DFT results

According to DFT-HSE06, the (100) NiCaO3 surface (space group I4/mcm) (film thickness 10.1 Å) (remark: doubtful: it includes the strain energy of another functional's geometry) has a surface energy of 0.84 J/m².
According to r2SCAN+SOC, the (10-10) CuRbCs4Sb2 surface (space group R-3m) (film thickness 9.1 Å) (remark: doubtful: it includes the strain energy of another functional's geometry) has a surface energy of 0.25 J/m².
At the DFT (LDA) level, In substituting for Si in Hf2TiSiO8 (space group I-4m2) (1 in 4) (remark: doubtful: the moment doesn't fit the electron count, so bands are partly filled on this k-mesh) shows a net spin moment of the cell of 0.661 μB and a largest spin moment on one atom of 0.057 μB.
At the TM level, the (100) TlLi2AsS4 surface (space group I-42m) (film thickness 6.6 Å) shows an ionization potential of 5.98 eV.
At the DFT-PBEsol level, neutral Pt on the Ni site in NiPtCo2Fe2 (space group P3m1) (supercell of 36 atoms) shows a density of states within about 0.4 eV of the Fermi level of 0.800 states/eV per atom, a spin polarisation near the Fermi level of -20.11 %, a net spin moment of the cell of 56.87 μB and a largest spin moment on one atom of 2.770 μB.
At the SG4 level, the (110) AlIrRuZr surface (space group F-43m) (film thickness 4.4 Å) shows a surface energy of 2.28 J/m².
According to PET-OMat-S (machine-learned potential), Al substituting for In in InTe (space group Fm-3m) (1 in 16) has a substitution energy of 0.27 eV.
According to DFT-HSE06, the (11-20) MoBaSbO6 surface (space group P312) (film thickness 5.4 Å) (remark: doubtful) has an electron affinity of 5.03 eV.